{"formula": "tin germanide Sn3Ge2", "sg": "Imm2, No. 44", "xc": "PBEsol", "transverse elastic wave velocity in the polycrystal [km s⁻¹]": 2.148, "Debye characteristic temperature from elastic data [K]": 229.5}
{"formula": "gold chromium oxide AuCrO2", "sg": "Cmcm, No. 63", "xc": "PBEsol", "transverse elastic wave velocity in the polycrystal [km s⁻¹]": 2.319, "Debye characteristic temperature from elastic data [K]": 343.7}
{"formula": "MgMnCo2", "sg": "P4/mmm", "xc": "HSE03", "remark": "doubtful: it relaxed to a cell whose proportions differ from the given one's by over 8%", "transverse elastic wave velocity in the polycrystal [km s⁻¹]": 2.997, "Debye characteristic temperature from elastic data [K]": 396.5}
{"formula": "zirconium titanium silicide ZrTiSi2", "sg": "P2_1/m, No. 11", "xc": "PBEsol", "transverse elastic wave velocity in the polycrystal [km s⁻¹]": 4.416, "Debye characteristic temperature from elastic data [K]": 578.3}